Computed values

## rutile TiO2 (P42/mnm), Hg on Ti's site, net spin 1 μB at charge -1 and 0 μB at charge -2
DFT (r2SCAN) results
remark: one charge is never the lowest (negative U); depends on the cell's size; the host also self-traps holes; such barriers missed their lab check, and real ones can be far lower
classical hole trapping barrier from configuration-coordinate potential energy curves, defect charge -2 before capture: 0.06 eV

## HfO<sub>4</sub>Zr (Pc), S<sub>O</sub>, on the O site with 2 Hf + 2 Zr neighbours at a mean 2.19 Å, net spin 0 μB at charge +4 and 1 μB at charge +3, in a metastable form at charge +3
hybrid DFT (HSE06) results
remark: it has rearranged away from the named sites; one charge is never the lowest (negative U); the carrier changes its orbital on the way; one vibration describes it poorly; from an extrapolated curve; such barriers missed their lab check, and real ones can be far lower
E<sub>b</sub>,n (classical, CC diagram, q = +4 before capture): 0.00 eV

## monoclinic HfO<sub>2</sub>, H<sub>i</sub>-S<sub>O</sub>, on the O site with 3 Hf neighbours at a mean 2.08 Å, net spin 1 μB at charge 0 and 0 μB at charge -1
DD-r2SCAN results
remark: one charge is never the lowest (negative U); from an extrapolated curve; such barriers missed their lab check, and real ones can be far lower
E<sub>b</sub>,n (classical, CC diagram, q = 0 before capture): 0.29 eV

## beta-N<sub>4</sub>Si<sub>3</sub> (P6<sub>3</sub>/m), P<sub>Si</sub>-P<sub>Si</sub>, net spin 0 μB at charge +2 and 1 μB at charge +1
hybrid DFT (HSE06) results
remark: one charge is never the lowest (negative U); the pair isn't bound at some charges; such barriers missed their lab check, and real ones can be far lower
classical hole trapping barrier from configuration-coordinate potential energy curves, defect charge +1 before capture: 0.35 eV
activation barrier for capture of a hole at charge +1, Marcus model: 0.59 eV

## GaN, Fe<sub>Ga</sub>-B<sub>Ga</sub>, net spin 4 μB at charge +1 and 5 μB at charge 0
HISS results
remark: may be a broken-symmetry spin state; the carrier changes its orbital on the way; from an extrapolated curve; such barriers missed their lab check, and real ones can be far lower
classical hole trapping barrier from configuration-coordinate potential energy curves, defect charge 0 before capture: 0.24 eV
activation barrier for capture of a hole at charge 0, Marcus model: 0.07 eV

## 4H-CSi (P6<sub>3</sub>mc), Fe<sub>Si</sub>, on the hexagonal site of Si, net spin 3 μB at charge +1 and 4 μB at charge 0
hybrid DFT (HSE06) results
remark: the spin is unsure; from an extrapolated curve; such barriers missed their lab check, and real ones can be far lower
classical hole trapping barrier from configuration-coordinate potential energy curves, defect charge 0 before capture: 0.04 eV

## m-O<sub>2</sub>Zr, C<sub>i</sub>, net spin 1 μB at charge -3 and 0 μB at charge -4, in a metastable form at charge -3
HISS results
remark: one charge is never the lowest (negative U); the same atoms are lower as another defect; such barriers missed their lab check, and real ones can be far lower
E<sub>b</sub>,n (classical, CC diagram, q = -3 before capture): 0.11 eV
electron capture barrier from Marcus theory (initial charge state -3): 0.05 eV

## beta-Ga<sub>2</sub>O<sub>3</sub>, O<sub>i</sub>-H<sub>i</sub>, net spin 1 μB at charge 0 and 0 μB at charge -1, in a metastable form at charge -1
hybrid DFT (HSE06) results
remark: one charge is never the lowest (negative U); such barriers missed their lab check, and real ones can be far lower
E<sub>b</sub>,n (classical, CC diagram, q = 0 before capture): 0.02 eV
electron capture barrier from Marcus theory (initial charge state 0): 0.00 eV

## cubic O<sub>3</sub>Y<sub>2</sub> (Ia-3), Cu<sub>Y</sub>, on the Y site with 6 O neighbours at a mean 2.28 Å, net spin 1 μB at charge -1 and 0 μB at charge -2
hybrid DFT (HSE06) results
remark: it has rearranged away from the named sites; the host also self-traps holes; such barriers missed their lab check, and real ones can be far lower
classical hole trapping barrier from configuration-coordinate potential energy curves, defect charge -2 before capture: 0.96 eV
activation barrier for capture of a hole at charge -2, Marcus model: 0.56 eV